DFT results

* body-centered cubic Ni, 4.5 GPa: SevenNet-0 (machine-learned potential) enthalpy relative to hcp 71.19 meV per atom